Simulation summary

We ran r²SCAN on Na2SrPbS4 in I-42m and found that its formation enthalpy is -1.19 eV atom⁻¹.

When As3 Ga2 In2 Sb1 in R3m is calculated with GGA-PBEsol, the formation enthalpy is -0.16 eV atom⁻¹.

We ran GGA-PBEsol on Ti2AlC MAX phase in P63/mmc and found that its formation enthalpy is -0.77 eV atom⁻¹.

We ran PET-OMat-S+D3(BJ) (machine-learned potential) on the yttrium gallium nitride YGaN₂ in I4₁/amd and found that its formation enthalpy is -0.97 eV atom⁻¹.